Simulation summary

Q: What does r2SCAN+rVV10 give for the reaction Si-C + HBr → Si-Br + H-C of one molecule with one Si-C bond in H-containing amorphous SiOCN (11 at.% H, simulated as Si₄₀O₄₀N₁₈C₁₀H₁₄) (at a representative 1.86 Å Si–C bond, attacked Si coordinated by 2 O, 1 N and 1 C, leaving C by 2 H and 2 Si at 109°, 110° and 112° to the bond) (remark: this method missed its lab check on reaction energies; the glass is a bond-switching model)?
A: The change in Gibbs free energy on reaction at 1 bar per gaseous species and 25 °C is 0.53 eV, the change in Gibbs free energy on reaction at 1 bar per gaseous species and 400 °C is 1.10 eV and the change in Gibbs free energy on reaction at 1 bar per gaseous species and 900 °C is 1.84 eV.

Q: What does r2SCAN+rVV10 give for the reaction Al-O + H2 → Al-H + H-O of one molecule with one Al-O bond in Al₂SiO₅ in the amorphous state (scission of a representative 1.76 Å bond, with 4 O around the attacked aluminum and 3 Al around the leaving oxygen, whose other bonds lie 114° and 128° from it) (remark: this method missed its lab check on reaction energies; a learned potential made the glass; the search is unsure in glasses with a metal; the attacked bond doesn't fully break)?
A: The change in Gibbs free energy on reaction at 1 bar per gaseous species and 25 °C is 2.61 eV, the change in Gibbs free energy on reaction at 1 bar per gaseous species and 400 °C is 3.11 eV and the change in Gibbs free energy on reaction at 1 bar per gaseous species and 900 °C is 3.78 eV.

Task: estimate the r2SCAN+rVV10 result for the reaction Zn-O + HF → Zn-F + H-O of one molecule with one Zn-O bond in amorphous Zn2SiO4 (at one 2.04 Å bond picked for a low transition state, with the attacked Zn bonded to 5 O, and the leaving O to 1 Si and 2 Zn at angles of 104° and 125° to the bond) (remark: this method missed its lab check on reaction energies; a learned potential made the glass; other bonds change too; the search is unsure in glasses with a metal; the molecule falls apart with no barrier).
Answer: change in Gibbs free energy on reaction at 1 bar per gaseous species and 25 °C -0.55 eV, change in Gibbs free energy on reaction at 1 bar per gaseous species and 400 °C 0.02 eV and change in Gibbs free energy on reaction at 1 bar per gaseous species and 900 °C 0.76 eV

Task: estimate the r2SCAN+rVV10 result for the reaction Si-O + H2S → Si-SH + H-O of one molecule with one Si-O bond in La₂Si₂O₇ in the amorphous state (for one 1.61 Å Si–O bond chosen for a low-energy transition state, attacked Si bonded to 4 O, leaving O bonded to 1 Si and 2 La at 99° and 109° to that bond) (remark: this method missed its lab check on reaction energies; a learned potential made the glass; other bonds change too; the search is unsure in glasses with a metal; the attacked bond doesn't fully break).
Answer: change in Gibbs free energy on reaction at 1 bar per gaseous species and 25 °C 1.42 eV, change in Gibbs free energy on reaction at 1 bar per gaseous species and 400 °C 2.09 eV and change in Gibbs free energy on reaction at 1 bar per gaseous species and 900 °C 2.93 eV